Calculated properties

compound & case & method & d$_{min}$(Ti-Si) [Å] & d$_{min}$(Ti-Ni) [Å] & Bader charge of the Ti solute [e] & expansion normal to the boundary relative to the clean boundary [Å] \\
\hline
Ti on the Ni site at the (011) twin boundary in MnP-type NiSi & boundary loaded with 1.51 solute atoms per nm² & DFT-r2SCAN & 2.47 & 2.60 & 1.31 & 0.09 \\